DFT results

PBEsol run on MgHfZrPd (space group P4mm), (110) surface, 11.5 Å film finished: average DOS within approximately ±0.2 eV of the Fermi level = 0.800 states/eV per atom
r2SCAN run on orthorhombic WCr(001) surface (space group Imma, orthorhombic), 4.3-Å-thick slab finished: average DOS within approximately ±0.2 eV of the Fermi level = 1.116 states/eV per atom